Calculated properties

compound	symmetry	system	theory	remark	defect–dislocation interaction energy at defect charge q = -1, with attraction counted as positive [eV]
gallium antimonide	F-43m	fluorine interstitial at the Sb-core 30-degree Shockley partial, Burgers vector 1/6⟨112⟩, line along ⟨110⟩, glide plane (111), core structure: glide set, with its core atoms paired along the line, one defect per 17.3 Å of line	DFT (r2SCAN)	this method missed its lab check in Si; includes the potential of a charged line, which depends on the cell	0.81
silicon	Fd-3m	Si-site Cu impurity at the 90-degree Shockley partial dislocation, Burgers vector 1/6⟨112⟩, line along ⟨110⟩, glide plane (111), core structure: glide set, with the double-period reconstruction, one defect per 15.4 Å of line	dielectric-dependent r2SCAN hybrid on r2SCAN geometries	the same calculation in r2SCAN missed its lab check	1.45